{"formula": "α-cristobalite SiO2(101) with 2.4 OSiMe3 and 2.4 OH per nm²", "case": "C atom (in C3H6O2; bonded to 3 H and C) of reacted EtCOOH (turned into C4H9O2 (with CH3 from the slab, on Si)), coverage 0.61 per nm²", "xc": "PBEsol ΔSCF on r2SCAN+rVV10 geometries", "remark": "its lab check passed, but had no case like this; one of several forms of this termination; other products may be lower", "C 1s core ionization energy (relative to the vacuum level of the surface with no adsorbate, calibrated using one experimental peak) [eV]": 289.11}